DFT results

compound, symmetry, functional, result
SrMnSn, P4/nmm, r2SCAN, ⟨μ_spin(Mn)⟩ including induced moments 4.65 Bohr magnetons
hexagonal Sr₂(NO₃)(OH)₃, #189, r2SCAN, conduction-band effective mass 3.10 m_0
tetragonal ZrPd₂Bi, #123, r2SCAN, optical reflectivity R at 450 nm 50 %; optical reflectivity R at 550 nm 48 %; optical reflectivity R at 633 nm 51 %; optical reflectivity R at 650 nm 53 %
tetragonal Mg₃NbPd₄, #123, r2SCAN, closest Mg–Pd contact distance 2.73 angstrom; closest Nb–Pd contact distance 2.83 angstrom
tetragonal Mg₄GaSn₃, #123, r2SCAN, computed band gap 0.00 eV
HfNb2Sb, Cmcm, r2SCAN, DOS at E_F with SOC 0.53 per eV per atom
tetragonal Sc₄ZrZn, #123, r2SCAN, unscreened Drude plasma energy 2.81 eV; lowest principal unscreened plasma frequency 2.31 eV; lowest plasmon energy ħω_pl 13.73 eV; Q_LSP (−ε′/ε″) at 633 nm 0.30; solar absorptance at zero transmittance 42 %; light transmittance τ_v of a 10 nm layer 36 %
tetragonal Au₁₄InSn, #123, r2SCAN, Fermi-level DOS projected onto Au 5d orbitals (per eV per Au atom) 0.081; Fermi-level DOS projected onto In 5s orbitals (per eV per In atom) 0.11; Fermi-level DOS projected onto In 5p orbitals (per eV per In atom) 0.38; Fermi-level DOS projected onto Sn 5s orbitals (per eV per Sn atom) 0.16; Fermi-level DOS projected onto Sn 5p orbitals (per eV per Sn atom) 0.39